Computed values

Within HSE06 ΔSCF on r2SCAN geometries, an O atom (neighbours Zn at 1.93 Å (which has 4 O), Zn at 2.04 Å (4 O), Zn at 2.09 Å (5 O), In at 2.13 Å (5 O); 2.58 Å from the defect) at an O vacancy holding one H (charge +1; as H on metal; the missing O was bonded to 2 In, 1 Ga and 1 Zn; nearest metals Ga at 2.0 Å, In at 2.3 Å, Zn at 2.3 Å, In at 2.4 Å and Zn at 3.3 Å) in amorphous InGaZnO₄ (remark: not checked against measurements; a learned potential made the glass; without the cell's charged background, about 0.2 eV higher per unit of positive charge) is found to have a XPS chemical shift ΔE_b of the O 1s level relative to its mean in the defect-free film of 0.38 eV.